DFT results

Q: What does DFT-PBE give for GaAlN2 in Pmn2_1, orthorhombic?
A: The mean atomic volume is 11.2 Å3/atom.